| Formula | Symmetry | System | Functional | Remark | Volume [Å³/atom] |
|---|---|---|---|---|---|
| LiSeS7 | Cm, monoclinic | - | rVV10 | - | 22 |
| Ta5VCN2 | P3m1, trigonal | - | DFT-PBEsol | - | 13 |
| NiCu2 | I4/mmm, tetragonal | - | hybrid DFT (HSE06) | - | 11 |
| Ga5Al2SbAs6 | R3m, rhombohedral | +1% uniaxial deformation along [11-20] | DFT-PBEsol | - | 24 |
| ScZr2ZnN | P4/mmm, tetragonal | - | rev-vdW-DF2 | - | 17 |
| NaLiZnPbSe4 | Pc, monoclinic | - | DFT (r2SCAN) | - | 28 |
| CsNaCd2As2 | P-3m1, trigonal | - | DFT (r2SCAN) | - | 28 |
| In3Al2As4Sb | R3m | - | GFN1-xTB (tight binding) | - | 26 |
| SbInO3 | R3c, rhombohedral | - | BEEF-vdW | - | 16 |
| CdZnSnSe4 | I-4 | - | r2SCAN0 | - | 27 |
| Ag2CdSnS4 | Pm | +3% uniaxial strain along [100] | DFT (r2SCAN) | - | 25 |
| ZnHg4Te5 | R3m, rhombohedral | - | hybrid DFT (HSE06) | - | 34 |
| In2SeS | Pmn2_1, orthorhombic | - | DFT (LDA) | doubtful: it relaxed to a cell whose proportions differ from the given one's by over 8% | 24 |
| SrCoGa | P4/nmm, tetragonal | - | MACE-MPA-0 (machine-learned potential) | - | 24 |
| WMo2STe3Se2 | Cm, monoclinic | +3% (001) biaxial strain | rev-vdW-DF2 | - | 25 |
| Sr2AgAuO4 | C2/m, monoclinic | - | vdW-DF | - | 17 |